Simulation summary

A manganese-for-ruthenium substitution (Mn_Ru) in monoclinic RuCo2NiAl4 (C2) (substitution level 1/4) was studied in DFT-r2SCAN (remark: doubtful: the cells may be in different spin or electronic states, so their differences needn't come from the stated change), where its average bond length at the dopant site (14 nearest neighbors) equals 2.684 Å and its relative change in volume per atom equals -0.028 %. Mg substituting for Ca (next to 8 Au, 4 Bi and 2 Ca) in Ca2Au3Bi (P6/mmm) (25% Mg) was studied in DFT-r2SCAN (remark: doubtful: a reported test of magnetic order or of stability may not show what is said of it), where its average bond length at the dopant site (14 nearest neighbors) equals 3.324 Å. An aluminum-for-magnesium substitution (Al_Mg) (next to 6 Mg and 8 Zn) in tetragonal Mg5PtZn4 (P4/mmm) (substitution level 1/20) was studied in DFT-r2SCAN, where its average bond length at the dopant site (14 nearest neighbors) equals 2.967 Å and its relative change in volume per atom equals -0.377 %. V substituting for Cr (site 3 of 7) in Mo3Cr13 (Amm2) (1 in 26) was studied in DFT-r2SCAN (remark: doubtful: the cells may differ in a second way, such as a distortion that only some of them made, so their differences needn't come from the stated change), where its average bond length at the dopant site (14 nearest neighbors) equals 2.678 Å.